DFT results

Formula & Space group & Case & Functional & Theoretical band gap [eV] \\
\hline
SbSO & I4/mmm & -1% uniaxial strain parallel to [110] & DFT-LDA & 0.00 \\
Al5Sb3As2 & Cm & - & DD-RSH-CAM & 1.76 \\
CdZn2MgTe2Se2 & Pm & - & evGW0@r²SCAN & 1.86 \\
InGaTe2 (indium gallium telluride) & R3m & - & RS-DDH+SOC & 0.92 \\
RuB (ruthenium boride) & P-6m2 & +3.6% biaxial (11-20) strain at constant perpendicular cell length & WC & 0.00 \\
In7P2As2Sb3 & R3m & -1.2% uniaxial strain parallel to [0001] & HSE06 hybrid DFT & 0.00 \\
MgSbSe2I & C2/m & -0.8% uniaxial strain along [100] & HISS & 2.17 \\
Y-Ir-Cu compound Y2Ir2Cu & Immm & ε = -4.5% along [010], all other strain components zero & r2SCAN meta-GGA & 0.00 \\
NaLi2Sb (sodium lithium antimonide) & Fm-3m & - & HSE06 hybrid DFT & 1.22 \\
GaIn2TeSe2 & P3m1 & +1.6% uniaxial strain parallel to [11-20] & HSE06+D3(BJ) & 0.71 \\
Ru-Al compound Ru2Al3 & I4/mmm & (110) plane strained biaxially by -3% & HSE06 hybrid DFT & 0.00 \\
Ti3CuB4 (titanium copper boride) & Pmmm & - & HSE06 hybrid DFT & 0.00 \\